Crystal; Case; Method; Length of the Ru-C bond being cleaved [Å]; Mayer bond order for the Ru-C bond being cleaved; Length of the Si-N bond being cleaved [Å]; Mayer bond order for the Si-N bond being cleaved; Length of the developing ruthenium–nitrogen bond [Å]; Mayer's bond order for the nascent ruthenium-nitrogen bond
transition state of the gas-phase ligand exchange Ru(CH2CHCH2)2(cod) + SiH3N(CH3)2 → Ru(CH2CHCH2)(N(CH3)2)(cod) + SiH3CH2CHCH2; "singlet path; cod: 1,5-cyclooctadiene"; ωB97X-D3(BJ); 2.48; 0.29; 1.91; 0.64; 2.20; 0.35